Computed values

formula & system & theory & remark & initial-state O 1s binding-energy shift (relative to its element's mean in the defect-free film) [eV] & initial-state O 1s binding-energy shift (relative to the same atom without the defect) [eV] \\
\hline
amorphous InGaZnO4 with a low mass density of 5.24 g cm⁻³ & O atom (bonded to 3 In and 1 Zn; 3.41 Å from the defect) at an O vacancy (charge 0; the missing O was bonded to 1 In, 1 Ga and 1 Zn; nearest metals Ga at 1.4 Å, Zn at 1.8 Å, In at 2.2 Å, Zn at 3.0 Å and In at 3.5 Å) & DFT (r2SCAN) & not checked against measurements; a learned potential made the glass; with the core hole its sign may differ & 0.05 & 0.06 \\